CBr4N2S3 (Pna2_1, orthorhombic), external pressure of 3 GPa by HISS → electron band mass 3.10 mₑ